When a surface Ga atom (bonded to 4 O, and to O of the adsorbate; 1.9 Å below the adsorbate-free surface's top heavy atom) beside intact adsorbed Si(OEt)4 on bare a-InGaZnO4 (adsorbed at a surface density of 0.86 × 10¹⁴ per cm²) is calculated with r2SCAN+rVV10 (remark: one small patch, and a learned potential made the glass; at best metastable, as a reacted form is lower), the shortest bond length Ga-O is 1.85 Å, the longest bond length Ga-O is 2.17 Å and the bond length Ga-O (to the adsorbate) is 1.90 Å.